formula, case, theory, remark, distance between the projectile and the closest atom at time 18.2 fs [Å], distance between the projectile and the closest atom at time 22.2 fs [Å], distance between the projectile and the closest atom at time 28.8 fs [Å], distance between the projectile and the closest atom at time 38.3 fs [Å], distance between the projectile and the closest atom at time 44.7 fs [Å], distance between the projectile and the closest atom at time 50.6 fs [Å]
bare W(100), "one impact of a neutral 15 eV He atom, incident along the normal, on a line that passes 1.21 Å from W at the top and 1.58 Å from W at the top, slab at 0 K, depths below the host's highest atom, negative above it", r2SCAN molecular dynamics, "one trajectory, not a mean", 1.45, 1.24, 1.51, 1.61, 2.41, 3.50